## MnIn2TeO8 (Cmmm)
HSE06 hybrid DFT results
theoretical smallest direct gap: 2.62 eV
theoretical band-gap energy (incl. SOC): 2.55 eV

## YMg4Pt5 (P4/mmm)
r2SCAN meta-GGA results
shortest Mg–Pt distance: 2.75 Å
shortest Y–Pt distance: 2.93 Å

## K2PuAl2Sb4 (C2/m)
r2SCAN+rVV10 results
maximum spin moment within an atomic sphere: 4.88 μ_B

## NbAu (P4/mmm)
r2SCAN meta-GGA results
ωp: 6.80 eV
root-mean-square Fermi velocity: 6.42 ×10⁵ m/s
product of electrical resistivity ρ and carrier mean free path λ: 7.35 ×10⁻¹⁶ Ω m²
minimum plasma energy ħω_p: 5.50 eV
maximum plasma frequency: 7.37 eV
figure of merit ρλ along the optimal transport axis: 6.04 ×10⁻¹⁶ Ω m²

## C8H8ClN3S (P-1)
HSE06 hybrid DFT results
theoretical energy gap: 3.36 eV

## rock-salt SnSb
r2SCAN+rVV10 results
g(EF): 0.37 per eV per atom

## La2Ni3RuSn4 (P-4m2)
r2SCAN meta-GGA results
remark: metallic, and in good metals electrons carry most of the heat
B/G: 2.51
P-wave velocity VP: 4.45 km s⁻¹
speed of sound (transverse waves): 2.27 km s⁻¹
average sound velocity: 2.54 km s⁻¹
Debye temperature θD: 276 K
glass limit of κ_lat: 0.66 W/(m·K)

## NaBaSc(BO3)2 (R-3)
r2SCAN meta-GGA results
me* (DOS): 2.2 m_e
conduction band effective density of states Nc at room temperature: 7.9e+19 per cm³
E_CB2 − E_CB1: 0.47 eV
hole eff. mass: 2.1 m_e
m*_DOS,h: 2.7 m_e
effective density of states at the valence band edge at room temperature: 1.1e+20 per cm³

## K2SbF5 (Cmcm)
r2SCAN + spin-orbit coupling results
r2SCAN band gap with spin-orbit coupling: 5.26 eV

## C13H12FNO4 (P-1)
r2SCAN+rVV10 results
C 2p PDOS per atom integrated over occupied states: 2.6
centroid of the occupied C 2p PDOS (E_VBM = 0): -5.24 eV
H 1s PDOS per atom integrated over occupied states: 0.6
centroid of the occupied H 1s PDOS (E_VBM = 0): -5.51 eV
O 2p PDOS per atom integrated over occupied states: 4.5
centroid of the occupied O 2p PDOS (E_VBM = 0): -4.12 eV

## InCrCl6 (C2)
r2SCAN+U+rVV10 shifted to the HSE06 gap results
refractive index at 589 nm normal to the ab plane: 1.90
refractive index at 589 nm in a direction 14° from the a axis: 1.95
real part of the refractive index at 589 nm with the electric field 14° off the b axis: 1.95

## Tl2AgPu3O12 (R-3m)
r2SCAN+U results
shortest Pu–O distance: 1.80 Å
shortest Tl–O distance: 2.71 Å
shortest Ag–O distance: 2.82 Å